Calculated properties

| formula | symmetry | system | method | result |
|---|---|---|---|---|
| C8H18Br4Si2 | P-1 | - | r2SCAN+rVV10 | effective mass m_n* for electrons 2° away from [101] 0.38 mₑ; effective mass m_n* for electrons 13° away from [10−1] 3.0 mₑ; effective mass of electrons (6° from the normal to the a–c plane) 11 mₑ |
| LaCo8Si5 (lanthanum cobalt silicide) | I4/mcm, No. 140 | - | DFT-r2SCAN | saturation magnetization 0.60 T; spin polarization at the Fermi level 70 % |
| B2 PdZn | Pm-3m, No. 221 | - | DFT-r2SCAN | ε_1 at 633 nm -6.8; ε_2 at 633 nm 7.8 |
| C13H13NO | P-1, No. 2 | - | r2SCAN+rVV10 | electric field gradient V_zz at O 14.9 ×10²¹ V/m²; η of the EFG at O 0.87; absolute value of the nuclear quadrupole coupling constant of oxygen 9.20 MHz; highest nuclear quadrupole resonance frequency of oxygen 2.48 MHz; electric field gradient V_zz at N -8.48 ×10²¹ V/m²; η of the EFG at N 0.27 |
| BaV2O5(SeO3) | Pnma, No. 62 | - | DFT-r2SCAN | occupation n_5p per Ba atom 6.0; barium 5p band centre (filled states only, valence band top at zero) -9.93 eV; occupation n_3d per V atom 2.9; vanadium 3d band centre (filled states only, valence band top at zero) -3.18 eV; occupation n_4p per Se atom 2.1; selenium 4p band centre (filled states only, valence band top at zero) -4.46 eV |
| Tl3Fe2Se4 (thallium iron selenide) | C2/m, No. 12 | recoil-free γ-ray resonance absorption by iron-57 | r2SCAN+rVV10 | δ(Fe) relative to α-Fe 0.38 mm/s; nuclear quadrupole splitting of Fe 0.89 mm/s; electric field gradient V_zz at Fe 5.00 ×10²¹ V/m²; η of the EFG at Fe 0.67; atomic-sphere spin moment m_s(Fe) 3.29 μB |
| intermetallic LaY3Pd4 | Pm, No. 6 | - | DFT-r2SCAN | reflectance (λ = 450 nm) 43 %; reflectance (λ = 550 nm) 50 %; reflectance (λ = 633 nm) 53 %; reflectance (λ = 650 nm) 53 % |
| RbThSe2Cl | P21/m | - | r2SCAN+rVV10 | m_h* (5° from c) 2.4 mₑ; m_h* (∥ b) 3.2 mₑ; m* of holes at 5° from the normal to (100) 9.7 mₑ |
| V4GeC2 | R-3m, No. 166 | - | DFT-r2SCAN | electric field gradient V_zz at Ge -20.3 ×10²¹ V/m²; η of the EFG at Ge 0.00; absolute value of the nuclear quadrupole coupling constant of germanium 96.4 MHz; highest nuclear quadrupole resonance frequency of germanium 16.1 MHz; electric field gradient V_zz at C 0.07 ×10²¹ V/m²; η of the EFG at C 0.00 |
| C8H12CuN2O8S2 | P21/c | - | r2SCAN+rVV10 | V/N 9.7 Å3/atom |
| Ba7Ru4O15Cl2 | R-3m, No. 166 | - | DFT-r2SCAN | density of electronic states at ε_F 0.079 per eV per atom |
| CrZrF6 (chromium zirconium fluoride) | I4/mmm, No. 139 | - | r2SCAN+U | volumetric mass density 3.06 g cm⁻³ |
| Rb2PmDySe4 (rubidium promethium dysprosium selenide) | P2/m, No. 10 | - | r2SCAN+rVV10 | electron effective mass 0.55 mₑ |
| BiMnSe2I | C2/m, No. 12 | - | r2SCAN+rVV10 | mean atoms-in-molecules (AIM) charge on Bi 1.12 e; mean atoms-in-molecules (AIM) charge on Mn 1.18 e; mean atoms-in-molecules (AIM) charge on Se -0.86 e; mean atoms-in-molecules (AIM) charge on I -0.59 e |
| Li3PaI2Cl6 | C2/m | - | r2SCAN+rVV10 | E_hull 66 meV/atom; E_coh per atom 3.73 eV/atom; volumetric mass density 3.68 g cm⁻³; formation energy E_f calculated with spin–orbit coupling (SOC) -1.858 eV/atom |
| Ba2MnO3 (barium manganese oxide) | C2/c, No. 15 | - | r2SCAN+U | elastic stiffness constant C46 -2.1 GPa |